DFT results

Calculations on magnesium substituting for germanium in cristobalite-like GeSe2 in I-42d with HSE06 (remark: a further charge may be stable) yield a most positive stable charge state of 0.00 e and a minimum stable charge q_min of -2 e. Calculations on Ru on As's site in α-As2Te3 in C2/m (on the 4i site with 6 Te neighbours at a mean 2.87 Å) with HSE06 (remark: a further charge may be stable; this method missed its lab check) yield a most positive stable charge state of 0.00 e and a minimum stable charge q_min of -1 e. With HSE06, we obtain for interstitial Al in α-SnO in P4/nmm (remark: a lower state may be missing; a further charge may be stable; this method missed its lab check) a most positive stable charge state of 1 e and a minimum stable charge q_min of 0.00 e. With r2SCAN with HSE06 band edges, we obtain for Te on Si's site in beta-MoSi2 in P6222 (remark: a further charge may be stable; this method missed its lab check) a most positive stable charge state of 2 e and a minimum stable charge q_min of 0.00 e. Calculations on boron substituting for oxygen in alpha-quartz GeO2 in P3121 with r2SCAN with HSE06 band edges (remark: a further charge may be stable) yield a most positive stable charge state of 3 e and a minimum stable charge q_min of -1 e. Calculations on interstitial boron in 3R-MoS2 with DD-RSH-CAM (remark: a lower state may be missing; this method missed its lab check) yield a most positive stable charge state of 1 e and a minimum stable charge q_min of -1 e. With DD-RSH-CAM, we obtain for P on In's site in wurtzite InN in P63mc (remark: a further charge may be stable; this method missed its lab check) a most positive stable charge state of 2 e and a minimum stable charge q_min of 0.00 e. Calculations on molybdenum substituting for titanium in rutile (TiO2) with HSE06 yield a most positive stable charge state of 2 e and a minimum stable charge q_min of -1 e. With r2SCAN with HSE06 band edges, we obtain for interstitial cobalt in wurtzite BeO (remark: a lower state may be missing; a further charge may be stable) a most positive stable charge state of 3 e and a minimum stable charge q_min of -3 e. With DD-RSH-CAM, we obtain for nickel substituting for aluminum in α-AlF3 in R-3c (remark: a further charge may be stable; this method missed its lab check) a most positive stable charge state of 1 e and a minimum stable charge q_min of -1 e. Calculations on a platinum substitutional in cubic diamond (C) with HSE06 yield a most positive stable charge state of 2 e. With DD-RSH-CAM, we obtain for interstitial zinc in GaSb (remark: a lower state may be missing; this method missed its lab check) a most positive stable charge state of 1 e and a minimum stable charge q_min of 0.00 e. Calculations on ruthenium substituting for carbon in 3C-SiC in F-43m with DD-RSH-CAM yield a most positive stable charge state of 2 e and a minimum stable charge q_min of 0.00 e. With r2SCAN+rVV10 with HSE06 band edges, we obtain for Na on In's site in zinc-blende InAs in F-43m (remark: a further charge may be stable; this method missed its lab check) a most positive stable charge state of 0.00 e and a minimum stable charge q_min of -1 e. Calculations on tin substituting for selenium in monoclinic As2Se3 in C2/m (4i site, CN = 3 (As), mean d = 2.64 Å) with r2SCAN+rVV10 with HSE06 band edges (remark: a further charge may be stable; this method missed its lab check) yield a most positive stable charge state of 0.00 e and a minimum stable charge q_min of -2 e. Calculations on chromium substituting for zinc in ZnO with DD-RSH-CAM (remark: a further charge may be stable; this method missed its lab check) yield a most positive stable charge state of 3 e and a minimum stable charge q_min of 0.00 e. Calculations on interstitial nickel in cuprite Cu2O with r2SCAN with HSE06 band edges (remark: a lower state may be missing; a further charge may be stable) yield a most positive stable charge state of 1 e and a minimum stable charge q_min of 0.00 e. With HSE06, we obtain for C on O's site in cubic Y2O3 in Ia-3 (remark: a further charge may be stable) a most positive stable charge state of 4 e and a minimum stable charge q_min of -2 e. With dielectric-dependent range-separated hybrid r2SCAN, we obtain for Ga_Te in free-standing monolayer 2H-MoTe2 a maximum stable charge state of 1 e and a most negative thermodynamically stable charge of -1 e. Calculations on interstitial aluminum in h-BN with DD-RSH-CAM (remark: a lower state may be missing; a further charge may be stable; this method missed its lab check) yield a most positive stable charge state of 3 e and a minimum stable charge q_min of -1 e. With r2SCAN with HSE06 band edges, we obtain for interstitial H in GeSi3 in P-4m2 (an ordered alloy) (remark: a lower state may be missing; this method missed its lab check) a most positive stable charge state of 1 e and a minimum stable charge q_min of -1 e. Calculations on interstitial Cu in ZrO2 in P42/nmc with DD-RSH-CAM (remark: a further charge may be stable; a lower state may be missing; this method missed its lab check) yield a most positive stable charge state of 3 e and a minimum stable charge q_min of -1 e. Calculations on interstitial nitrogen in MgO with HSE06 (remark: a lower state may be missing; a further charge may be stable; the carriers may be the host's own; a charge may not be stable; this method missed its lab check) yield a most positive stable charge state of 3 e. Calculations on interstitial argon in monoclinic HfO2 with r2SCAN with HSE06 band edges (remark: the carriers may be the host's own; a lower state may be missing) yield a most positive stable charge state of 2 e and a minimum stable charge q_min of -1 e. Calculations on interstitial Cl in AlSb in F-43m with DD-RSH-CAM (remark: a lower state may be missing; this method missed its lab check) yield a most positive stable charge state of 1 e and a minimum stable charge q_min of -1 e. With r2SCAN with HSE06 band edges, we obtain for titanium substituting for magnesium in cubic MgZn7Se8 in F-43m (ordered phase of the alloy) (remark: a further charge may be stable; this method missed its lab check) a most positive stable charge state of 2 e and a minimum stable charge q_min of 0.00 e. With DD-RSH-CAM, we obtain for interstitial zinc in β-Ga2O3 (remark: a further charge may be stable; a lower state may be missing; this method missed its lab check) a most positive stable charge state of 2 e and a minimum stable charge q_min of 0.00 e. With DD-RSH-CAM, we obtain for phosphorus substituting for cadmium in wurtzite CdSe in P63mc (remark: a further charge may be stable) a most positive stable charge state of 3 e and a minimum stable charge q_min of 0.00 e. With DD-RSH-CAM, we obtain for bromine substituting for nitrogen in monoclinic InAl7N8 in Cm (chemically ordered alloy, 2a site, 4 Al neighbors, mean bond length 1.94 Å) (remark: a lower state may be missing; a further charge may be stable) a most positive stable charge state of 2 e and a minimum stable charge q_min of 0.00 e. Calculations on interstitial lithium in cubic BAs in F-43m with HSE06 (remark: a lower state may be missing; this method missed its lab check) yield a most positive stable charge state of 1 e and a minimum stable charge q_min of 0.00 e. Calculations on interstitial manganese in beta-Si3N4 with DD-RSH-CAM (remark: a lower state may be missing; this method missed its lab check) yield a most positive stable charge state of 2 e. With r2SCAN with HSE06 band edges, we obtain for interstitial molybdenum in CuAu-ordered GaAlAs2 in P-4m2 (ordered phase of the alloy) (remark: a lower state may be missing) a most positive stable charge state of 2 e and a minimum stable charge q_min of 0.00 e.